Calculated properties

Within transition-state theory on rev-vdW-DF2//r²SCAN+rVV10 (no better than guessing on published processes), the initial uptake of SiH2I2 after the inhibitor (dimethylamino)trimethylsilane (100 Pa; a layer with a one-molecule gap in each cell wherever it stays) on adsorbate-free W(110) against non-crystalline Si₃N₄ with 4.3 NH₂ and 4.3 NH per square nanometre (p_precursor = 10 Pa) (remark: this method missed its lab check on sticking probabilities; first steps on ideal surfaces, not a film's selectivity; one patch of a glass that a learned potential made; the slab has a lower form; this approach missed its lab check on selectivity; uptake on W(110) may be too high) is found to have a lg of the substrate-to-substrate uptake rate ratio, W(110) divided by Si₃N₄, T = 250 °C of 2.2, a lg of the substrate-to-substrate uptake rate ratio, W(110) divided by Si₃N₄, T = 400 °C of 3.1 and a lg of the substrate-to-substrate uptake rate ratio, W(110) divided by Si₃N₄, T = 550 °C of 3.5.